Crystal & Space group & Case & Theory & Remark & Result \\
\hline
4H-carborundum & - & point defect N(i), 4H polytype, charge -1, C1 symmetry, atom: the defect's N, with 1 C and 3 Si as neighbours & DFT-r2SCAN & - & largest eigenvalue of the on-site force-constant matrix (all other atoms held fixed) 63.8 eV/Å²; on-site force constant along the intermediate principal axis (all other atoms fixed) 25.2 eV/Å²; on-site force constant along the softest direction (all other atoms fixed) 4.08 eV/Å² \\
elemental silicon-I & - & (S(Si) + N(i)) complex, charge +1, Cs symmetry, atom: the defect's N, with 3 Si as neighbours & DFT-r2SCAN & - & largest eigenvalue of the on-site force-constant matrix (all other atoms held fixed) 46.9 eV/Å²; on-site force constant along the intermediate principal axis (all other atoms fixed) 17.3 eV/Å²; on-site force constant along the softest direction (all other atoms fixed) 3.21 eV/Å² \\
quartz (silicon(IV) oxide) & P3221 & (B(Si) + K(i)) complex, charge 0, C1 symmetry, atom: the defect's B, with 4 O as neighbours & DFT-r2SCAN & the structure may be metastable in r2SCAN & largest eigenvalue of the on-site force-constant matrix (all other atoms held fixed) 37.4 eV/Å²; on-site force constant along the intermediate principal axis (all other atoms fixed) 27.8 eV/Å²; on-site force constant along the softest direction (all other atoms fixed) 21.0 eV/Å² \\
HfZrO4 & Pc & N on O's site next to Sr on Hf's site, polar orthorhombic phase, Hf and Zr in alternate (001) planes, charge 0, at a 3-fold site of O, C1 symmetry, atom: the defect's N, with 1 O, 1 Hf, 1 Zr and 1 Sr as neighbours & DFT-r2SCAN & - & largest eigenvalue of the on-site force-constant matrix (all other atoms held fixed) 30.7 eV/Å²; on-site force constant along the intermediate principal axis (all other atoms fixed) 18.9 eV/Å²; on-site force constant along the softest direction (all other atoms fixed) 6.04 eV/Å² \\
sapphire (aluminum(III) oxide) & - & (C(O) + H(i)) complex, charge +3, C1 symmetry, atom: the defect's H, with 1 C and 1 Al as neighbours & DFT-r2SCAN & - & largest eigenvalue of the on-site force-constant matrix (all other atoms held fixed) 38.2 eV/Å²; on-site force constant along the intermediate principal axis (all other atoms fixed) 8.93 eV/Å²; on-site force constant along the softest direction (all other atoms fixed) 5.49 eV/Å²; harmonic ZPE(H) − ZPE(D) 105 meV \\
monoclinic hafnium(IV) oxide & - & (C(O) + Nb(Hf)) complex, charge -1, at a 4-fold site of O, C1 symmetry, atom: the defect's C, with 1 Nb, 3 Hf and 4 O as neighbours & DFT-r2SCAN & - & largest eigenvalue of the on-site force-constant matrix (all other atoms held fixed) 32.5 eV/Å²; on-site force constant along the intermediate principal axis (all other atoms fixed) 16.8 eV/Å²; on-site force constant along the softest direction (all other atoms fixed) 14.6 eV/Å² \\
β-trisilicon tetranitride & P63/m & (B(Si) + Hf(Si)) complex, charge 0, C1 but nearly Cs symmetry, atom: the defect's B, with 4 N as neighbours & DFT-r2SCAN & - & largest eigenvalue of the on-site force-constant matrix (all other atoms held fixed) 23.7 eV/Å²; on-site force constant along the intermediate principal axis (all other atoms fixed) 21.3 eV/Å²; on-site force constant along the softest direction (all other atoms fixed) 13.1 eV/Å² \\
beta-gallium sesquioxide & - & (Be(Ga) + C(O)) complex, charge +3, at a 6-fold site of Ga and a 4-fold site of O, C1 but nearly Cs symmetry, atom: the defect's C, with 2 O and 1 Ga as neighbours & DFT-r2SCAN & - & largest eigenvalue of the on-site force-constant matrix (all other atoms held fixed) 56.4 eV/Å²; on-site force constant along the intermediate principal axis (all other atoms fixed) 45.9 eV/Å²; on-site force constant along the softest direction (all other atoms fixed) 11.9 eV/Å² \\
bixbyite In2O3 & Ia-3 & interstitial N, charge +3, C2 symmetry, atom: the defect's N, with 2 O as neighbours & DFT-r2SCAN & - & largest eigenvalue of the on-site force-constant matrix (all other atoms held fixed) 50.1 eV/Å²; on-site force constant along the intermediate principal axis (all other atoms fixed) 48.2 eV/Å²; on-site force constant along the softest direction (all other atoms fixed) 8.81 eV/Å² \\
cubic yttrium sesquioxide & - & (Ge(Y) + N(O)) complex, charge +4, C1 symmetry, atom: the defect's N, with 2 O, 1 Ge and 2 Y as neighbours & DFT-r2SCAN & - & largest eigenvalue of the on-site force-constant matrix (all other atoms held fixed) 31.4 eV/Å²; on-site force constant along the intermediate principal axis (all other atoms fixed) 17.8 eV/Å²; on-site force constant along the softest direction (all other atoms fixed) 13.7 eV/Å² \\
monoclinic indium gallium zinc oxide & P2/m & point defect F(O), Ga and Zn ordered in rows, charge +1, Cs symmetry, atom: the defect's F, with 1 Zn and 3 In as neighbours & DFT-r2SCAN & - & largest eigenvalue of the on-site force-constant matrix (all other atoms held fixed) 8.33 eV/Å²; on-site force constant along the intermediate principal axis (all other atoms fixed) 5.00 eV/Å²; on-site force constant along the softest direction (all other atoms fixed) 4.26 eV/Å² \\
wurtzite ZnO & P63mc & F on O's site next to a vacancy of O, charge +1, Cs symmetry, atom: the defect's F, with 4 Zn as neighbours & DFT-r2SCAN & - & largest eigenvalue of the on-site force-constant matrix (all other atoms held fixed) 4.95 eV/Å²; on-site force constant along the intermediate principal axis (all other atoms fixed) 4.75 eV/Å²; on-site force constant along the softest direction (all other atoms fixed) 2.79 eV/Å² \\